{"formula": "Ti₂Fe₂Ir₂InGa", "sg": "P4̄m2, No. 115", "xc": "DFT-r2SCAN", "mean Fe spin moment together with the spin it induces in its surroundings [μB]": 2.26}
{"formula": "K2TlVCl6", "sg": "P-1", "xc": "r2SCAN+U+rVV10", "mean V spin moment together with the spin it induces in its surroundings [μB]": 2}